Calculated properties

Ag5CaSi [P4/mmm]
functional: r²SCAN
atomic volume: 20 A^3/atom